Computed values

r2SCAN meta-GGA gives AlAg₂ [Cmmm] a lattice constant a of 4.188 Å, a lattice parameter b of 12.48 Å, a cell length c of 3.779 Å, a density of 8.165 g/cm^3, a nearest-neighbor distance averaged over all atoms of 2.784 Å and a shortest Al nearest-neighbour distance of 2.771 Å. In experiments on AlAg2 (Mg type (hP2), P63/mmc), the density is 8.12 g/cm³.
r2SCAN meta-GGA predicts that In₄NP₂As [P3m1] has a formation enthalpy of -0.16 eV atom⁻¹.
MACE-MPA-0 (machine-learned potential) gives SnNi₃Y₃ [Cmcm] a formation enthalpy of -0.53 eV atom⁻¹.
PET-OMAD-S (machine-learned potential) predicts that In2GaAl2N5 [I-4m2] has a Hill shear modulus of 76.32 GPa, a polycrystalline Young's modulus (Hill) of 198.3 GPa, a second-order elastic constant C11 of 294.8 GPa, a second-order elastic constant C12 of 65.91 GPa, a second-order elastic constant C13 of 134.9 GPa and a second-order elastic constant C33 of 219.6 GPa.
r2SCAN meta-GGA gives Pt4Fe4Ga [I4/mmm] a polycrystalline shear wave velocity of 2.045 km/s and a Θ_D (elastic) of 285.5 K.
M06-SX predicts that CH₄N₂S [P2₁2₁2] (pressure: 0.5 GPa) has a computed smallest valence-to-conduction band gap at the same k-point of 5.191 eV.
DFT-LDA gives Au₃Pd₃Mn₂ [Pmmm] (remark: doubtful: it includes the strain energy of another functional's geometry) a formation enthalpy of -0.08 eV atom⁻¹.
r²SCAN+SOC predicts that Pd9AgBi2 [P4/mmm] (at 4 GPa) has a volume per atom of 16.2 Å^3/atom.
HSE06 hybrid DFT predicts that NaAgCdSeS [P3m1] (-1.5% uniaxial strain along [1-100]) has a computed smallest valence-to-conduction band gap at the same k-point of 0.702 eV.
r2SCAN meta-GGA gives PtNb [Pm3̄m] a volume per atom of 16.9 Å^3/atom.
HSE06 hybrid DFT predicts that Ta3VAu2 [P1] has a density of electronic states g(E) within roughly 0.2 eV on either side of the Fermi level of 0.488 states/eV per atom.
r2SCAN meta-GGA predicts that MgPd₃ [I4/mmm] has a volume per atom of 15.3 Å^3/atom.